DFT results

formula, space group, method, result
tetragonal InGa2PAs2, "I-4m2, tetragonal", PBEsol, bulk modulus 68 GPa
Al2BP3, I-4m2, PET-OMat-S (machine-learned potential), "directionally averaged lattice thermal conductivity κL at 300 K 45.53 W m⁻¹ K⁻¹; lattice contribution to the thermal conductivity normal to the c axis at 300 K 49.55 W m⁻¹ K⁻¹; mean phonon thermal conductivity κph at 300 K, excluding phonon-isotope scattering 45.89 W m⁻¹ K⁻¹"